[HSE06 hybrid DFT] monoclinic HfO2, substitutional silver impurity at the hafnium site, charge-state-specific ground-state geometry (remark: not checked against measurements): formation energy change ΔE_form at the VBM for defect charge -3 and a -1.5% hydrostatic change in cell volume = 257 meV, formation energy change ΔE_form at the VBM for defect charge -3 and a +1.5% hydrostatic change in cell volume = -239 meV, formation energy at -2% (001) biaxial strain relative to the unstrained crystal, charge state -3, Fermi level at the valence band maximum = 684 meV, formation energy at +2% (001) biaxial strain relative to the unstrained crystal, charge state -3, Fermi level at the valence band maximum = -632 meV, change in defect formation energy at -1% strain under uniaxial stress along [100], charge state -3, Fermi level at the VBM = 174 meV, change in defect formation energy at +1% strain under uniaxial stress along [100], charge state -3, Fermi level at the VBM = -184 meV
[HSE06 hybrid DFT] wurtzite GaN in P63mc, P on N's site next to interstitial F, in its lowest form at each charge (remark: not checked against measurements): formation energy change ΔE_form at the VBM for defect charge +1 and a -1.5% hydrostatic change in cell volume = 412 meV, formation energy change ΔE_form at the VBM for defect charge +1 and a +1.5% hydrostatic change in cell volume = -402 meV, formation energy at -2% (001) biaxial strain relative to the unstrained crystal, charge state +1, Fermi level at the valence band maximum = 792 meV, formation energy at +2% (001) biaxial strain relative to the unstrained crystal, charge state +1, Fermi level at the valence band maximum = -618 meV, ΔE_form (-1% strain, uniaxial stress ∥ [100], q = +1, E_F at VBM, most stable orientation) = 153 meV, ΔE_form (+1% strain, uniaxial stress ∥ [100], q = +1, E_F at VBM, most stable orientation) = -127 meV
[HSE06 hybrid DFT] zinc-blende GaP, vacancy on the gallium sublattice neighboring a vacancy on the phosphorus sublattice, charge-state-specific ground-state geometry (remark: not checked against measurements): change in defect formation energy at -1.5% volumetric strain under hydrostatic deformation, charge state 0 = 0 meV, change in defect formation energy at +1.5% volumetric strain under hydrostatic deformation, charge state 0 = -22 meV, change in defect formation energy at -2% biaxial strain in the (001) plane, most favorable orientation, charge state 0 = -67 meV, change in defect formation energy at +2% biaxial strain in the (001) plane, most favorable orientation, charge state 0 = -92 meV, formation energy at -1% strain under [110] uniaxial stress relative to the unstrained crystal, charge state 0, energetically most favourable orientation = -21 meV, formation energy at +1% strain under [110] uniaxial stress relative to the unstrained crystal, charge state 0, energetically most favourable orientation = -31 meV
[DFT (PBEsol)] C16 CuAl2, substitutional tungsten impurity at the aluminum site (remark: not checked against measurements): ΔE_f at a hydrostatic volume change ΔV/V_0 = -1.5% = -35 meV, ΔE_f at a hydrostatic volume change ΔV/V_0 = +1.5% = 37 meV, strain-induced change in formation energy, (001) biaxial strain of -2% = 2 meV, strain-induced change in formation energy, (001) biaxial strain of +2% = -24 meV, formation energy change ΔE_form (uniaxial stress ∥ [100], -1% strain) = -4 meV, formation energy change ΔE_form (uniaxial stress ∥ [100], +1% strain) = -4 meV
[HSE06 hybrid DFT] rutile GeO2, vacancy on the oxygen sublattice, charge-state-specific ground-state geometry (remark: not checked against measurements): change in defect formation energy at -1.5% volumetric strain under hydrostatic deformation, charge state 0 = 42 meV, change in defect formation energy at +1.5% volumetric strain under hydrostatic deformation, charge state 0 = -59 meV, formation energy at -2% (001) biaxial strain relative to the unstrained crystal, q = 0 = 171 meV, formation energy at +2% (001) biaxial strain relative to the unstrained crystal, q = 0 = -308 meV, ΔE_f (q = 0) at -1% strain under uniaxial stress along [100] = 33 meV, ΔE_f (q = 0) at +1% strain under uniaxial stress along [100] = -39 meV
[HSE06 hybrid DFT] beta-Ga2O3 in C2/m, Hf on Ga's site, in its lowest form at each charge (remark: not checked against measurements): formation energy change ΔE_form at the VBM for defect charge +1 and a -1.5% hydrostatic change in cell volume = 137 meV, formation energy change ΔE_form at the VBM for defect charge +1 and a +1.5% hydrostatic change in cell volume = -133 meV, formation energy at -2% (001) biaxial strain relative to the unstrained crystal, charge state +1, Fermi level at the valence band maximum = 251 meV, formation energy at +2% (001) biaxial strain relative to the unstrained crystal, charge state +1, Fermi level at the valence band maximum = -152 meV, change in defect formation energy at -1% strain under uniaxial stress along [100], charge state +1, Fermi level at the VBM = 21 meV, change in defect formation energy at +1% strain under uniaxial stress along [100], charge state +1, Fermi level at the VBM = -18 meV
[DFT (PBEsol)] Mo in Im-3m, Ir on Mo's site (remark: this method missed its lab check): ΔE_f at a hydrostatic volume change ΔV/V_0 = -1.5% = -34 meV, ΔE_f at a hydrostatic volume change ΔV/V_0 = +1.5% = 34 meV, strain-induced change in formation energy, (110) biaxial strain of -2% = -48 meV, strain-induced change in formation energy, (110) biaxial strain of +2% = 47 meV, formation energy change ΔE_form (uniaxial stress ∥ [100], -1% strain) = -15 meV, formation energy change ΔE_form (uniaxial stress ∥ [100], +1% strain) = 7 meV
[HSE06 hybrid DFT] cubic BAs in F-43m, vacancy on the boron sublattice, charge-state-specific ground-state geometry (remark: the spin is unsure; not checked against measurements): change in defect formation energy at -1.5% volumetric strain under hydrostatic deformation, charge state 0 = -12 meV, change in defect formation energy at +1.5% volumetric strain under hydrostatic deformation, charge state 0 = 1 meV, change in defect formation energy at -2% biaxial strain in the (001) plane, most favorable orientation, charge state 0 = -67 meV, change in defect formation energy at +2% biaxial strain in the (001) plane, most favorable orientation, charge state 0 = -40 meV, formation energy at -1% strain under [110] uniaxial stress relative to the unstrained crystal, charge state 0, energetically most favourable orientation = -10 meV, formation energy at +1% strain under [110] uniaxial stress relative to the unstrained crystal, charge state 0, energetically most favourable orientation = -3 meV
[HSE06 hybrid DFT] β-Si3N4 in P63/m, Al on Si's site next to interstitial O, in its lowest form at each charge (remark: the supercell may bias an open shell's anisotropy; not checked against measurements): formation energy change ΔE_form at the VBM for defect charge +1 and a -1.5% hydrostatic change in cell volume = 179 meV, formation energy change ΔE_form at the VBM for defect charge +1 and a +1.5% hydrostatic change in cell volume = -180 meV, formation energy at +2% (001) biaxial strain relative to the unstrained crystal, charge state +1, Fermi level at the valence band maximum = -483 meV, ΔE_form (-1% strain, uniaxial stress ∥ [100], q = +1, E_F at VBM, most stable orientation) = 64 meV, ΔE_form (+1% strain, uniaxial stress ∥ [100], q = +1, E_F at VBM, most stable orientation) = -69 meV
[DFT (PBEsol)] fcc Ir in Fm-3m, Cd on Ir's site (remark: this method missed its lab check): ΔE_f at a hydrostatic volume change ΔV/V_0 = -1.5% = 132 meV, ΔE_f at a hydrostatic volume change ΔV/V_0 = +1.5% = -134 meV, strain-induced change in formation energy, (111) biaxial strain of -2% = 236 meV, strain-induced change in formation energy, (111) biaxial strain of +2% = -292 meV, formation energy change ΔE_form (uniaxial stress ∥ [100], -1% strain) = 35 meV, formation energy change ΔE_form (uniaxial stress ∥ [100], +1% strain) = -42 meV
[HSE06 hybrid DFT] zinc-blende AlAs in F-43m, hydrogen at an interstitial site, charge-state-specific ground-state geometry (remark: not checked against measurements): formation energy change ΔE_form at the VBM for defect charge -1 and a -1.5% hydrostatic change in cell volume = 0 meV, formation energy change ΔE_form at the VBM for defect charge -1 and a +1.5% hydrostatic change in cell volume = -2 meV, change in defect formation energy at -2% biaxial strain in the (001) plane, most favorable orientation, charge state -1, Fermi level at the VBM = -97 meV, change in defect formation energy at +2% biaxial strain in the (001) plane, most favorable orientation, charge state -1, Fermi level at the VBM = -138 meV, ΔE_form (-1% strain, uniaxial stress ∥ [110], q = -1, E_F at VBM, most stable orientation) = -88 meV, ΔE_form (+1% strain, uniaxial stress ∥ [110], q = -1, E_F at VBM, most stable orientation) = -45 meV
[DFT (PBEsol)] theta-TaN in P-6m2, Co on Ta's site (remark: not checked against measurements): ΔE_f at a hydrostatic volume change ΔV/V_0 = -1.5% = -104 meV, ΔE_f at a hydrostatic volume change ΔV/V_0 = +1.5% = 92 meV, strain-induced change in formation energy, (001) biaxial strain of -2% = -200 meV, strain-induced change in formation energy, (001) biaxial strain of +2% = 89 meV, formation energy change ΔE_form (uniaxial stress ∥ [100], -1% strain) = -29 meV, formation energy change ΔE_form (uniaxial stress ∥ [100], +1% strain) = 22 meV
[HSE06 hybrid DFT] wurtzite AlN in P63mc, aluminum antisite on the nitrogen site, charge-state-specific ground-state geometry (remark: not checked against measurements): formation energy change ΔE_form at the VBM for defect charge +1 and a -1.5% hydrostatic change in cell volume = 360 meV, formation energy change ΔE_form at the VBM for defect charge +1 and a +1.5% hydrostatic change in cell volume = -355 meV, formation energy at -2% (001) biaxial strain relative to the unstrained crystal, charge state +1, Fermi level at the valence band maximum = 514 meV, formation energy at +2% (001) biaxial strain relative to the unstrained crystal, charge state +1, Fermi level at the valence band maximum = -553 meV, ΔE_form (-1% strain, uniaxial stress ∥ [100], q = +1, E_F at VBM, most stable orientation) = 87 meV, ΔE_form (+1% strain, uniaxial stress ∥ [100], q = +1, E_F at VBM, most stable orientation) = -97 meV
[HSE06 hybrid DFT] sinoite (Si2N2O), substitutional antimony impurity at the silicon site, charge-state-specific ground-state geometry (remark: not checked against measurements): formation energy change ΔE_form at the VBM for defect charge +1 and a -1.5% hydrostatic change in cell volume = 82 meV, formation energy change ΔE_form at the VBM for defect charge +1 and a +1.5% hydrostatic change in cell volume = -108 meV, formation energy at -2% (001) biaxial strain relative to the unstrained crystal, charge state +1, Fermi level at the valence band maximum = 110 meV, formation energy at +2% (001) biaxial strain relative to the unstrained crystal, charge state +1, Fermi level at the valence band maximum = -310 meV, change in defect formation energy at -1% strain under uniaxial stress along [100], charge state +1, Fermi level at the VBM = 32 meV, change in defect formation energy at +1% strain under uniaxial stress along [100], charge state +1, Fermi level at the VBM = -39 meV
[HSE06 hybrid DFT] 4H-SiC in P63mc, interstitial F next to interstitial F, in its lowest form at each charge (remark: the pair may not be bound; not checked against measurements): formation energy change ΔE_form at the VBM for defect charge -2 and a -1.5% hydrostatic change in cell volume = 393 meV, formation energy change ΔE_form at the VBM for defect charge -2 and a +1.5% hydrostatic change in cell volume = -381 meV, formation energy at -2% (001) biaxial strain relative to the unstrained crystal, charge state -2, Fermi level at the valence band maximum = 731 meV, formation energy at +2% (001) biaxial strain relative to the unstrained crystal, charge state -2, Fermi level at the valence band maximum = -1062 meV, ΔE_form (-1% strain, uniaxial stress ∥ [100], q = -2, E_F at VBM, most stable orientation) = 39 meV, ΔE_form (+1% strain, uniaxial stress ∥ [100], q = -2, E_F at VBM, most stable orientation) = -246 meV
[HSE06 hybrid DFT] Ge-I, copper on a lattice site, charge-state-specific ground-state geometry (remark: the spin is unsure): change in defect formation energy at -1.5% volumetric strain under hydrostatic deformation, charge state 0 = -19 meV, change in defect formation energy at +1.5% volumetric strain under hydrostatic deformation, charge state 0 = 15 meV, formation energy at -1% strain under [110] uniaxial stress relative to the unstrained crystal, charge state 0, energetically most favourable orientation = -11 meV, formation energy at +1% strain under [110] uniaxial stress relative to the unstrained crystal, charge state 0, energetically most favourable orientation = 3 meV